Simulation summary

AK13 run on GaAl4As2Sb3 (space group #119), biaxially strained by -1% in the (001) plane finished: electron effective mass m* = 0.27 m_e
r2SCAN+D3(BJ) run on C4H6O2Se2 (space group #2) (remark: doubtful) finished: electron effective mass m* = 4.60 m_e
PBEsol run on Ag2HfSe3 (space group #12), P = 3 GPa finished: electron effective mass m* = 1.64 m_e
r2SCAN+rVV10 run on SrPtCl6 (space group R-3m) (remark: doubtful) finished: electron effective mass m* = 0.41 m_e
SCAN+rVV10 run on Sr2MgSe3 (space group #71) (remark: doubtful) finished: electron effective mass m* = 0.39 m_e
MN15-L run on BaPbGe2O6 (space group #225) finished: electron effective mass m* = 0.14 m_e
TASK run on Nb3TeCl7 (space group #156) finished: electron effective mass m* = 2.19 m_e
LDA run on Pb2HFBr2 (space group #115) finished: electron effective mass m* = 0.36 m_e